Computed values

tetragonal Rb$_5$RhSO$_2$ (P4/mmm) by HSE06 hybrid DFT → calculated bandgap energy 2.50 eV
tetragonal gold silver indium antimonide Au$_3$AgIn$_3$Sb$_2$ (I$\bar{4}$m2) by DFT (PBEsol) (remark: without LO-TO splitting) → maximum zone-center phonon frequency (no LO-TO splitting) 153 1/cm